DFT results

formula & space group & case & method & remark & result \\
\hline
(10-10)-oriented TiNb2Zn6 surface & P6/mmm & slab thickness = 18.9 Å & PBEsol & - & γ_surf 1.9 J/m² \\
YTaN2O & Pnma & - & optPBE-vdW & doubtful: it includes the strain energy of another functional's geometry & ΔHf -2.1 eV per atom \\